formula  space group  method  remark  formation energy [eV atom⁻¹]
Ga6Se5S  Cm  LDA  doubtful: it includes the strain energy of another functional's geometry  -0.57